Task: estimate the PBEsol on HSE06 geometries result for Ca on Hf's site next to Ta on Hf's site in monoclinic HfO2 in P21/c (charge -2, spin 1/2, about C1 symmetry).
Answer: total calcium spin population 0.00 electrons, total hafnium spin population 0.17 electrons, total oxygen spin population 0.30 electrons and total tantalum spin population 0.53 electrons

Task: estimate the hybrid DFT (HSE06) result for a defect pair of iron on the gallium site and calcium on the gallium site in alpha-GaN (-1 charge state, S = 5/2, symmetry close to Cs).
Answer: total calcium spin population 0.01 electrons, total iron spin population 4.09 electrons, total gallium spin population 0.11 electrons and total nitrogen spin population 0.79 electrons